{"compound": "Al2Ga2As3Sb", "space_group": "Pmm2", "method": "r²SCAN", "formation energy [eV per atom]": -0.44}